First-principles data

Calculations on intact adsorbed SiH3(NiPr2) on clean (10-10) surface of GaN (at a coverage of 1.01/nm²) with r²SCAN on r²SCAN+rVV10 geometries (remark: at best metastable, as a reacted form is lower) yield a shift of the vacuum level by the adsorbate (relative to the adsorbate-free surface) of -1.33 eV.
With RPBE on r²SCAN geometries, we obtain for copper diffusing by the vacancy mechanism in RuSi (ruthenium monosilicide) in Pm-3m (occupying the Si lattice site, associated with a missing Si atom) (remark: the same calculation in r2SCAN missed its lab check; may not be converged with the cell's size) an activation energy of diffusion at a fixed vacancy concentration of 2.21 eV.